DFT results

At the DD-PBE0 on HSE06 geometries level, V_Ga-Sc_Ga in wurtzite GaN in P6₃mc, hexagonal (charge -2, spin 1/2, about C1 symmetry, nucleus: N with 4 Ga at 1.95 to 1.96 Å, 2.97 Å from the atom with the most spin, the lower in isotropic coupling's size of 2 such) shows a ¹⁴N isotropic hyperfine coupling constant of 4.43 MHz, a ¹⁴N dipolar HFCC A_dip (A∥ = A_iso + 2A_dip) of 2.19 MHz, a ¹⁴N nuclear quadrupole coupling constant of 0.04 MHz and a Voronoi atomic spin population ρ of 0.038 electrons.

At the r2SCAN on HSE06 geometries level, Li on Al's site next to a vacancy of N in wurtzite AlN in P63mc (charge 0, spin 1/2, about Cs symmetry, nucleus: N with 4 Al at 1.85 to 1.91 Å, 1.85 Å from the atom with the most spin, mean of 2 alike, the lower in isotropic coupling's size of 2 such) (remark: in a test radical the isotropic part was over 25% off the all-electron value) shows a ¹⁴N isotropic hyperfine coupling constant of 6.25 MHz and a ¹⁴N dipolar HFCC A_dip (A∥ = A_iso + 2A_dip) of 1.61 MHz.